{"formula": "Al17O21N3", "sg": "P1", "case": "calcium atom occupying an aluminum lattice site", "xc": "r2SCAN, against HSE06's band edges", "acceptor ionisation energy (EA − EV) [eV]": 2.24, "ionisation energy of the defect's deepest level with respect to the closer band edge [eV]": 2.24, "defect luminescence band maximum [eV]": 2.51, "defect capture barrier Eb (classical) [eV]": 1.40}
{"formula": "Mo15Os", "sg": "Pm-3m", "xc": "r²SCAN", "mass per unit volume [g/cc]": 10.88, "decomposition energy (negative if stable) [meV/atom]": 38, "cohesive energy Ec [eV/atom]": 5.75, "DOS at the Fermi level [per eV per atom]": 0.77}
{"formula": "MgZr2N", "sg": "R-3m", "case": "neutral N vacancy", "xc": "r²SCAN", "net magnetic moment of the vacancy supercell relative to the pristine supercell [μ_B]": 0.00}
{"formula": "Hf4BN2", "sg": "R-3m", "xc": "r²SCAN", "shear modulus G [GPa]": 134, "Young modulus [GPa]": 329}
{"formula": "CuMg2GaSe4", "sg": "Pmn21", "xc": "r2SCAN+rVV10", "net magnetization [Bohr magnetons per atom]": 0.0}
{"formula": "Ca8SnN2", "sg": "Immm", "xc": "optB86b-vdW", "mean atomic volume [Å3/atom]": 27}
{"formula": "Sb2Te3", "sg": "C2/m", "case": "interstitial H", "xc": "a hydrogen-like model (on r2SCAN+rVV10's band mass)", "remark": "a hydrogen-like estimate", "ionisation energy of the defect's deepest level with respect to the closer band edge [eV]": 0.00, "donor transition level below the conduction band minimum [eV]": 0.00}
{"formula": "Fe7Co24Sb", "sg": "Pm-3m", "xc": "r²SCAN", "formation enthalpy [eV/atom]": 0.0}
{"formula": "Ti5ON4", "sg": "Immm", "xc": "r²SCAN", "mean atomic volume [Å3/atom]": 10}
{"formula": "Ag2CdGeS4", "sg": "Pc", "xc": "HSE06", "mean atomic volume [Å3/atom]": 23}
{"formula": "K2TeOF4", "sg": "Cmcm", "xc": "r2SCAN+rVV10", "net magnetization [Bohr magnetons per atom]": 0.0}
{"formula": "Zr63Ru", "sg": "Im-3m", "xc": "r²SCAN", "mean atomic volume [Å3/atom]": 23}
{"formula": "Al2C", "sg": "P63/mmc", "xc": "QSGW with the vertex", "vertex-corrected QSGW band gap [eV]": 0.47, "Eg^dir (QSGW + vertex) [eV]": 1.08}
{"formula": "BiMg2O4", "sg": "P2221", "xc": "HSE06 with spin-orbit coupling", "difference between the direct and fundamental band gaps (HSE06+SOC) [eV]": 0.64, "decrease in the HSE06 bandgap on including SOC [eV]": -0.02}
{"formula": "Gd3Ni6Si2", "sg": "Im-3m", "xc": "r²SCAN", "formation enthalpy [eV/atom]": -0.6}
{"formula": "Nd4GeSe3", "sg": "I4/mmm", "xc": "r2SCAN+rVV10", "mean atomic volume [Å3/atom]": 27}